Al<sub>4</sub>PAsBiSb in Pm / PET-MAD-S 1.6+D3(BJ) (machine-learned potential) (remark: without LO-TO splitting) / highest zone-center phonon: 376 cm⁻¹